Simulation summary

| Compound | Symmetry | Case | Method | Remark | Result |
|---|---|---|---|---|---|
| 2H-aluminum nitride | - | defect pair of Y replacing Al and Hf replacing Al, charge -1, spin 1, about Cs symmetry, nucleus: N with 3 Al at 1.86 to 1.88 Å, 1 Hf at 2.12 Å and 1 Y at 2.97 Å, 2.12 Å from the atom with the most spin | HSE06 | - | isotropic ¹⁴N hfcc 4.27 MHz; ¹⁴N anisotropic hyperfine constant b (A∥ = a + 2b) -0.88 MHz; quadrupolar coupling constant CQ for nitrogen-14 -0.94 MHz; EFG asymmetry parameter η 0.19; atomic spin population (Voronoi partitioning) 0.102 electrons; PAW-sphere s spin population of the atom 0.003 electrons |
| gas-phase ion-pair formation e⁻ + PdMe2(PMe3) → PdMe(PMe3)⁺ + CH3⁻ + e⁻ | - | - | B2GP-PLYP-D3(BJ)//ωB97X-D3(BJ) | not checked against measurements | thermochemical threshold Eth(0 K) 7.80 eV |
| non-crystalline In–Ga–Zn oxide with [In]:[Ga]:[Zn] = 1:2:1 | - | O atom (neighbours Ga at 1.88 Å (which has 4 O), Ga at 1.94 Å (5 O), Ga at 1.96 Å (4 O); 3.22 Å from the defect) at an O vacancy holding one H (charge +1; as H on metal; the missing O was bonded to 1 In and 2 Ga; nearest metals Ga at 1.8 Å, Ga at 2.2 Å, In at 3.3 Å, In at 3.4 Å and Ga at 3.5 Å) | HSE06 ΔSCF on r²SCAN geometries | not checked against measurements; a learned potential made the glass; without the cell's charged background, about 0.2 eV higher per unit of positive charge | ΔEB(O 1s) with respect to the pristine-film O average 0.81 eV |
| low quartz (silica) | - | B interstitial defect, net spin 0 μB at charge +1 and 1 μB at charge 0, in a metastable form at charge 0 | HSE06 | one charge is never the lowest (negative U); such energies were too low in their lab check | Franck-Condon photoionization energy for electron release from charge 0 2.93 eV; vertical PL energy, valence band hole captured by the defect at q = 0 4.89 eV |
| carbon | No. 227 | substitutional Rh impurity, charge 0, spin 1/2, about C3v symmetry, nucleus: C with 3 C at 1.48 to 1.52 Å and 1 Rh at 1.83 Å, 3.09 Å from the atom with the most spin, mean of 3 alike | DD-PBE0 on HSE06 geometries | - | ¹³C Fermi contact term a 0.01 MHz; dipolar part of the ¹³C hyperfine interaction, (A∥ − A_iso)/2 2.92 MHz; atomic spin population (Voronoi partitioning) 0.029 electrons |
| non-crystalline In–Ga–Zn oxide with [In]:[Ga]:[Zn] = 4:1:1 | - | In atom (bonded to 5 O; 2.48 Å from the defect) at interstitial H (charge -1; as a hydroxyl; nearest metals In at 2.5 Å, In at 2.5 Å, Zn at 2.5 Å, In at 2.8 Å and In at 3.0 Å) | LAK on r²SCAN geometries | such values missed their lab check, which had only other elements; a learned potential made the glass; metals trap two of the electrons, and in HSE06 such forms are almost never as stable as charge +1; includes a lasting rearrangement of the glass; the sign means little, as η is near 1 | C_Q (e²qQ/h) of ¹¹⁵In 205 MHz |
| iridium oxide | No. 136 | P bound to the Ir vacancy, P next to 6 O, including the vacancy's formation, P taken from PH3 with release of H2, removed Ir referred to the pure element | RPBE on rescaled r²SCAN geometries | not checked against measurements | solution energy without ZPE correction -1.25 eV; solution energy with zero-point vibrational energy (ZPVE) evaluated at the r2SCAN level -1.40 eV |
| perovskite SrZrO3:Y,Nb (1 Y_Zr + 1 Nb_Zr per 8 f.u.) | - | lowest arrangement found, stress-free, space group P-1, pseudocubic axes a ≤ b ≤ c, single domain at 0 K and fixed strain | LDA | not checked against measurements | ΔD/(ε0 ΔE) along a between E = ±1 MV/cm 48.8; change in a-axis polarization from 0 to 1 MV/cm 4.24 μC cm⁻²; energy storage density at 1 MV/cm along the a axis 2.10 J/cm³ |
| fluorinated rutile SnO2(110) (9.3 F/nm²) | - | reaction Sn* + 4 F* + 2 Hdmae(g) → Sn vacancy + SnF2(dmae)2(g) + 2 HF(g) (dmae = 2-dimethylaminoethoxide) at a top Sn atom (originally bonded to 5 O and 1 F), 1.29 nm² cell | ωB97M-V//r²SCAN+rVV10 | r2SCAN+rVV10 missed its lab check on which materials etch; sensitive to the slab's thickness | ΔE_overall per atom removed 4.69 eV |
| niobium nitride | No. 187 | Zn diffusion by exchange with a vacancy, on Nb's site, paired with a vacancy of Nb | r2SCAN | this method missed its lab check | activation energy of diffusion at a fixed vacancy concentration 1.76 eV |
| glassy In2O3 | - | O atom (bonded to 4 In; 3.04 Å from the defect) at an O vacancy (charge 0; the missing O was bonded to 4 In; nearest metals In at 1.9 Å, In at 2.0 Å, In at 2.4 Å, In at 2.5 Å and In at 3.6 Å) | r2SCAN | such values missed their lab check; a learned potential made the glass; it may ionize in a larger cell | ¹⁷O quadrupolar coupling constant C_Q 1.65 MHz; EFG asymmetry parameter η 0.80 |
| β-silicon nitride | No. 176 | defect pair of Hf replacing Si and Ge replacing Si, charge -1, spin 1/2, about C1 symmetry, nucleus: Si with 4 N at 1.65 to 1.75 Å, 3.06 Å from the atom with the most spin | PBEsol on HSE06 geometries | this charge is never the stable one; the isotropic part lacks core polarization | ²⁹Si a_iso -64.2 MHz; b(²⁹Si) (A∥ = a + 2b) -2.84 MHz |
| Si3H8 adsorbed on Ni/Si-terminated NiSi(111) precovered with 6.9 Cl per nm² | - | 1.16 nm² cell | r²SCAN+rVV10//rev-vdW-DF2 | the same calculation in rev-vdW-DF2 missed its lab check on clean surfaces; an adsorbed state may be short-lived; it binds differently on the clean surface | change in adsorption energy relative to the clean surface (positive = weaker binding) 0.01 eV |
| a-InGaZnO4 (cooling rate 3 K/ps) | - | O atom (bonded to 3 In and 1 Ga; to 2 In and 1 Ga without the defect; 2.48 Å from the defect) at an O vacancy with one H 2.2 Å away (charge -1; as H on metal; the missing O was bonded to 2 Ga and 1 Zn; the metals nearest to the vacant site are Ga at 1.6 Å, Ga at 1.6 Å, Zn at 2.1 Å, Ga at 3.2 Å and Zn at 3.4 Å) | HSE06 on r²SCAN geometries | such values missed their lab check; a learned potential made the glass; metals trap two of the electrons, and in HSE06 such forms are almost never as stable as charge +1 | ¹⁷O quadrupolar coupling constant C_Q 4.15 MHz |
| hydroxylated wurtzite ZnO(0001), with 5.6 bridging OH per nm² | - | reaction O-H* + BCl3 → O-BCl2* + HCl (first ligand exchange), 1.08 nm² cell | HSE06-D3(BJ)//r²SCAN+rVV10 | r2SCAN+rVV10 missed its lab check on barriers; a barrierless path may exist; a higher saddle may lie on the way; other bonds change too; the polar slab has an unscreened field; the saddle may be that of another motion | forward barrier relative to an intermediate 1.77 eV; ETS relative to the separated reactants -2.04 eV; ΔE‡_rev (from an intermediate) 1.39 eV; overall Ea (max. rise from any state to a later state, incl. desorption) 2.24 eV |
| OsAl | No. 221 | Ta solute, rich limits set by the pure elements or spontaneous vacancies, ignoring other compounds | PBEsol on r²SCAN geometries | the same calculation in r2SCAN missed its lab check | equilibrium activation energy for diffusion by the Al vacancy mechanism, relative to its most stable site (Os-rich limit) 7.26 eV; activation energy for Al-vacancy-mediated diffusion at equilibrium under Al-rich conditions, referenced to the most stable site 7.96 eV |
| Re4 cluster on Ti(0001) | - | lowest form found, unreacted with the surface | PBEsol | the same calculation in r2SCAN+rVV10 missed its lab check; includes a change of the slab's own moment; the program warned about an electronic state; the slab's magnetism may be an artefact | cluster binding energy per atom vs. separated adatoms on the surface (positive = bound) 0.32 eV; detachment energy of one atom to an isolated adatom 0.58 eV |
| V_O near the Al2O3/GaAs(001) interface (As-terminated GaAs) | - | 4.0 Å into the amorphous Al2O3 from interface 1, the upper As-terminated (001) face of GaAs against Al2O3, at a site bonded to 3 Al, Fermi level at the VBM of GaAs, against O2 molecules | HSE06 | one site in one model; not converged with the cell's size; a lower structure may be missing; not checked against measurements | E_form(q = +2) 4.69 eV |
| inward migration of Cl at the TaSi2(10-12) surface with Si termination | - | 1.0 Cl atoms/nm², from its most stable site on the surface to that up to 2.15 Å deep | BEEF-vdW + harmonic transition-state theory on rescaled rev-vdW-DF2 geometries and vibrations | not checked against measurements; a host atom moved far off its site; the saddle leads to a state with a displaced host atom | common logarithm of the first-order rate constant (s⁻¹) at 200 °C -63.0; common logarithm of the first-order rate constant (s⁻¹) at 300 °C -49.8; common logarithm of the first-order rate constant (s⁻¹) at 400 °C -40.6 |
| wurtzite gallium nitride | - | defect pair of a F interstitial defect and P replacing N, net spin 1 μB at charge +2 and 0 μB at charge +1, in a metastable form at charge +1 | HISS | it has rearranged away from the named sites; one charge is never the lowest (negative U) | ΔQ (+2/+1) 2.74 amu^½ Å; largest atomic displacement between the +2 and +1 charge states 0.34 Å |
| zinc-blende indium phosphide | No. 216 | In antisite on the P site, charge +3, spin 1/2, about Cs symmetry, nucleus: P with 4 In at 2.56 to 2.60 Å, 3.31 Å from the atom with the most spin, mean of 2 alike | HSE06 | this charge is never the stable one; the isotropic part lacks core polarization | isotropic hfcc a(³¹P) 113 MHz; ³¹P anisotropic hyperfine coupling constant b (A∥ = a + 2b) 26.2 MHz |
| wurtzite ZnO with Si on 4.17% of the cation sites and compensating vacancies on 4.17% of the cation sites | - | stress-free, one quasi-random Zn44Si2O48 cell, lowest unconstrained path found for polarization reversal in 48 formula units | LDA | not checked against measurements | activation barrier for ferroelectric switching 41.1 meV per formula unit |
| h-boron nitride | No. 194 | defect pair of O replacing N and C replacing N, at the measured lattice, charge 0, atom: B with 1 C at 1.43 Å, 1 N at 1.43 Å and 1 O at 1.54 Å, 1.4 Å from the defect | HSE06 ΔSCF on r²SCAN geometries | such values missed their lab check, which had only other elements | EB(B 1s) − EB(B 1s, perfect crystal) -0.65 eV |
| zinc-blende CdTe | F-43m | As on Te's site next to P on Te's site, charge +2, C1 symmetry, local vibrational mode: the 2nd highest of 5 found about its light atoms, mainly a stretch of Cd-P | HSE06 at r²SCAN's lattice | the defect has a further local mode, which wasn't calculated | vibrational wavenumber in the harmonic approximation using a cell with 64 sites and a single k point 325 cm-1 |